According to optPBE-vdW, Fe_V (site 2 of 2) in AuV₄C₂S [P-6m2] (1 out of 16) (remark: doubtful: it includes the strain energy of another functional's geometry) has a substitution energy of 1.41 eV.
According to PBEsol+DMFT, the (110) surface of FeSi2 [Fm-3m] (7.6 Å film) has a maximum dynamically screened moment of a d shell in the paramagnetic state of 0.292 μB, a maximum short-time (τ = 0) d-shell moment of 1.722 μB and a quasiparticle mass enhancement of 1.331.